Simulation summary

K2AgNbS4 [No. 70] was studied in r2SCAN+rVV10, where its ΔHf equals -1.16 eV/atom.
Within r²SCAN, KCu4Te5 [No. 71] is found to have a volumetric mass density of 5.61 g/cc, an energy above the convex hull of competing phases of 21 meV/atom, a crystal binding energy relative to isolated atoms of 3.05 eV/atom and a density of states at the Fermi energy of 0.29 per eV per atom.
Within GGA-PBEsol, ZrTiInC [No. 187] is found to have a volumetric mass density of 6.77 g/cc and a density of states at the Fermi energy of 0.28 per eV per atom.
Within isotropic Eliashberg theory in PBEsol, LaBe [No. 194] is found to have a superconducting Tc within the isotropic approximation to Eliashberg theory of 0.2 K.
AgSbP14 [No. 62] (temperature: 300) was studied in Boltzmann equation in r2SCAN, where its mode-averaged phonon linewidth normalized by frequency at 300 K with the r2SCAN meta-GGA equals 1.6 %.
Within r2SCAN+rVV10, K3SBr [No. 221] is found to have a volumetric mass density of 1.84 g/cc, an energy above the convex hull of competing phases of 186 meV/atom and a crystal binding energy relative to isolated atoms of 2.83 eV/atom.
Within r2SCAN+rVV10, Sr2Ni5Si3 [R-3m] is found to have a volume of 16.6 Å3/atom.
Within r2SCAN+rVV10, Sr2GaSnN [No. 11] is found to have a calculated E_gap of 0.00 eV.
L12 NbZn3 was studied in r2SCAN, from the optical spectrum, where its free-carrier plasma energy equals 4.61 eV.
VMo11 [No. 71] was studied in time-dependent LDA, where its main EELS peak energy (TDDFT) equals 24.6 eV.
Within derived from G₀W₀@r2SCAN, WMoS4 [No. 187] is found to have a distance of the one-shot GW band gap from 1.7 eV of 0.34 eV.
RbAgSe [No. 62] was studied in HSE06, where its calculated E_gap equals 2.93 eV.
Zr2Rh [No. 180] was studied in GGA-PBEsol, where its majority-minus-minority spin polarisation of the current equals 0.0 %.
Within r²SCAN, Sr2HfZrO6 [No. 11] is found to have a static dielectric constant of 32.2.
Within a calculation of effective masses (r2SCAN on HSE06's structure, without spin-orbit coupling), Zn6SiO8 [No. 8] is found to have a hole effective mass in the lightest direction of 0.74 m_0, a maximum eigenvalue of the hole effective-mass tensor of 18.45 m_0, an energy separation between the highest and second-highest valence bands at the VBM k-point of 0.51 eV, a smallest vertical gap to the next band up among states near the conduction band edge of 3.75 eV and a minimum splitting between the top two valence bands near the VBM of 0.42 eV.
Within r2SCAN+rVV10, KMnAs [No. 129] is found to have a volumetric mass density of 3.86 g/cc, an energy above the convex hull of competing phases of -152 meV/atom and a crystal binding energy relative to isolated atoms of 3.17 eV/atom.
Within r²SCAN, LiTlMoO4 [No. 146] is found to have a ΔHf of -2.00 eV/atom.
Within r²SCAN, KB2F7 [C2] is found to have an optical permittivity ε_opt of 1.75.
NaYNi2P2 [No. 194] was studied in r²SCAN, where its total magnetic moment per atom equals 0.00 μ_B/atom.
Li2CaPd2O4 [C2/m] (temperature: 300) was studied in Boltzmann equation in PET-MAD, on a structure that the potential relaxed and DFT didn't, where its fractional contribution of the wave-like channel to κph at T = 300 K from the BTE using a machine-learning potential (MLP) equals 2 %, its four-phonon scattering fraction for heat-carrying phonons at 300 K (BTE, MLIP) equals 6 % and its phonon MFP at 50% of cumulative κL at 300 K from the Boltzmann transport equation with an MLIP equals 25.2 nm.
Within PBEsol, fully quasi-harmonic, B2 MgTl [No. 221] is found to have an average linear CTE at 300 K from full quasi-harmonic PBEsol calculations of 37.2 ppm/K.
Within HSE06, Th2SbO3 [No. 139] is found to have a calculated E_gap of 0.00 eV.
Within linear response in PBEsol, CuSe2 [No. 205] is found to have an electron-phonon coupling strength of 0.67.
Within r²SCAN, CeCoSi [P-62m] is found to have an electrical resistivity due to phonon scattering at 300 K in the direction of highest conductivity, calculated with r²SCAN of 48.87 μΩ·cm, a r2SCAN electrical resistivity anisotropy ratio (max/min) of 3.53, a phonon-limited resistivity at 77 K from the Ziman formula (r2SCAN) of 19.18 μΩ·cm, a relative temperature coefficient of the electron-phonon resistivity, d(ln ρ)/dT, at 300 K of 0.35 % per K, a Drude mean free time of electrons at 300 K from the r2SCAN functional of 14.1 fs and a r2SCAN plasma frequency of 1.93 eV.
Cs2SeI6 [No. 225] was studied in r2SCAN+rVV10, where its calculated min. direct gap equals 1.19 eV.
Within r²SCAN, W2Te3O15 [No. 167] is found to have a ΔHf of -1.47 eV/atom.
Within r2SCAN+rVV10, from the Fermi surface, Sr7Tl6Br2 [No. 225] is found to have an average plasma frequency ωp of 2.11 eV.
Within PBE0, rock-salt RbF is found to have a calculated E_gap of 8.30 eV. Experiment gives it a band gap of 10.4 eV.
TaH2 [No. 62] was studied in r²SCAN, where its volume equals 7.7 Å3/atom.
Within r2SCAN, averaged at 300 K, RaBaSn2O6 [No. 225] is found to have an average hole effective mass of 2.03 m_0.
Cd5(BO3)3F [No. 8] was studied in r²SCAN, where its total magnetic moment per atom equals 0.00 μ_B/atom.
Within r²SCAN, SrVO2(PO4) [No. 14] is found to have a total magnetic moment per atom of 0.00 μ_B/atom.